Computed values

With r²SCAN+SOC, we obtain for Heusler HfPd2Sn (1 1 0) [Fm-3m] (9.2 Å film) a work function Φ of 4.29 eV. With GGA-PBEsol, we obtain for UIrSn (10-10) [P-62m] (6.3 Å film) a work function Φ of 3.22 eV. With GGA-PBEsol, we obtain for Sr5Mg (10-10) [R32] (4.0 Å film) a work function Φ of 2.60 eV. Calculations on BaSrMgPd (11-20) [R3m] (9.1 Å film) with TASK yield a work function Φ of 2.32 eV. With r²SCAN, we obtain for the (110) surface of YbPb [P4/mmm] (5.0 Å film) a work function Φ of 2.87 eV. Calculations on MnAu3 (1 0 0) [I4/mmm] (4.0 Å film) with r²SCAN yield a work function Φ of 4.93 eV. With r²SCAN, we obtain for the (10-10) surface of Fe2Co3Ge [P-3m1] (13.8 Å film) a work function Φ of 4.15 eV. Calculations on a (110) film of TaPd2Zn (about 8 Å thick, with Pt for the outermost Pd) with r²SCAN yield a work function Φ of 4.84 eV.